Calculated properties

compound & system & theory & remark & reactive adsorption energy from the gas (negative if exothermic) [eV] \\
\hline
O3 on bare, buckled-dimer Si0.5Ge0.5(100) with p(2×2) periodicity & coverage 0.82 per nm², reacted: split into 3 × O (on Si), 2 O-O bonds opened & HSE06-D3//r2SCAN+rVV10 & the same calculation in r2SCAN+rVV10 missed its lab check; one random arrangement of the alloy; other products may be lower & -12.92 \\